DFT results

crystal	space group	case	functional	result	measured
Ba2CaSnTe4	P2/m	interstitial H	the study of a defect (r2SCAN, against HSE06's band edges)	defect formation energy E$_{f}$ (E$_{F}$ at midgap, most favorable chemical potentials) 1.49 eV	-
AuHf$_{2}$O$_{24}$Ti$_{9}$	P2	-	HSE06	E$_{form}$ -2.93 eV per atom	-
GeO$_{6}$Ta$_{2}$	C2/c	-	r2SCAN	mass density 7.77 g cm⁻³; E$_{compound}$ − E$_{competing}$ phases 22 meV atom⁻¹; cohesive energy per atom 6.78 eV per atom	-
perovskite O$_{3}$TiY	-	-	r2SCAN+U	compression modulus 188 GPa	bulk modulus 163 GPa (GdFeO3-type perovskite, isothermal, from high-pressure compression)